* Al<sub>5</sub>P<sub>2</sub>As<sub>3</sub> (C2, No. 5): DFT (PBEsol) bulk modulus K 78 GPa
* Ba<sub>2</sub>SrCa<sub>3</sub>As<sub>6</sub> (R32, No. 155): optB88-vdW bulk modulus K 42 GPa
* NaCl-type AgI: DFT (PBEsol) bulk modulus K 47 GPa; vs measured: bulk modulus = 26 GPa (B1, 298 K, high-pressure phase, extrapolated to zero pressure, Birch-Murnaghan fit with K0' assumed 5.4, high-pressure X-ray diffraction)
* CdZn<sub>5</sub>S<sub>4</sub>Te<sub>2</sub> (P3m1, No. 156): Stillinger-Weber (force field) bulk modulus K 96 GPa
* Mo<sub>2</sub>BGa (P6<sub>3</sub>/mmc, No. 194): PET-OMat-S (machine-learned potential) bulk modulus K 176 GPa
* Li4Cu (I4/mmm): MACE-MPA-0 (machine-learned potential) bulk modulus K 19 GPa
* Ti<sub>3</sub>Cu (Pm-3n, No. 223): MACE-MPA-0 (machine-learned potential) bulk modulus K 114 GPa
* Mo<sub>4</sub>Si<sub>3</sub>Ge (C2/m, No. 12): DFT (PBEsol) (remark: doubtful: it relaxed to a cell whose proportions differ from the given one's by over 8%) bulk modulus K 205 GPa
* Al<sub>8</sub>NP<sub>7</sub> (P-4m2, No. 115): DFT (PBEsol) bulk modulus K 94 GPa
* Sr<sub>2</sub>CaAg (P4mm, No. 99): DFT (PBEsol) bulk modulus K 20 GPa
* Rb<sub>3</sub>AuI<sub>2</sub> (Immm, No. 71): PET-OMAD-S (machine-learned potential) bulk modulus K 11 GPa
* BaCuZnAl (R3m, No. 160): DFT (PBEsol) bulk modulus K 49 GPa
* BaAlGaO4 (Cc): MACE-MPA-0 (machine-learned potential) bulk modulus K 76 GPa
* V<sub>4</sub>Pt (R-3m, No. 166): PET-MAD-S 1.6 (machine-learned potential) bulk modulus K 191 GPa
* Y2Cu3Si (R-3m): DFT (PBEsol) bulk modulus K 105 GPa
* Ta<sub>3</sub>NbC<sub>2</sub>N<sub>2</sub> (Pmm2, No. 25): PET-OMat-S (machine-learned potential) bulk modulus K 304 GPa
* In<sub>2</sub>NiCu (P4/mmm, No. 123): DFT (PBEsol) bulk modulus K 116 GPa
* Ag<sub>2</sub>SnTe<sub>3</sub> (Imm2, No. 44): PET-OMat-S (machine-learned potential) bulk modulus K 36 GPa
* Cu<sub>2</sub>AuIn (P4/mmm, No. 123): HISS bulk modulus K 118 GPa
* Nb3Mo3AgAl (Pmm2): PET-OMat-S (machine-learned potential) bulk modulus K 168 GPa
* Cs<sub>2</sub>AsOF<sub>5</sub> (I4mm, No. 107): DFT (PBEsol) bulk modulus K 17 GPa
* NbSi<sub>5</sub>C<sub>6</sub> (P3m1, No. 156): PET-OMat-S (machine-learned potential) bulk modulus K 200 GPa
* Hf<sub>2</sub>InB<sub>2</sub> (Cmmm, No. 65): PET-MAD-S 1.6 (machine-learned potential) (remark: doubtful: it relaxed to a cell whose proportions differ from the given one's by over 8%) bulk modulus K 116 GPa
* ScIn<sub>2</sub>N<sub>3</sub> (Immm, No. 71): PET-OMat-S (machine-learned potential) bulk modulus K 168 GPa
* CuNi<sub>4</sub>Zn<sub>5</sub> (P4/mmm, No. 123): MACE-MPA-0 (machine-learned potential) bulk modulus K 138 GPa
* WRu<sub>2</sub> (P-1, No. 2): hybrid DFT (HSE06) bulk modulus K 326 GPa
* Ra2Mg4Se5S (C2): DFT (PBEsol) bulk modulus K 49 GPa
* SrS3 (P-421m): DFT (PBEsol) bulk modulus K 46 GPa
* K<sub>4</sub>TeSe (P4/mmm, No. 123): PBEsol+D3(BJ)-ATM bulk modulus K 18 GPa
* MgSeO<sub>4</sub> (I-4, No. 82): MACE-MPA-0+D3(BJ) (machine-learned potential) bulk modulus K 10 GPa
* MgLu<sub>2</sub>HfO<sub>6</sub> (R-3, No. 148): DFT (PBEsol) bulk modulus K 114 GPa
* In2BiSbS2 (Cm): HSE06+D3(BJ) bulk modulus K 20 GPa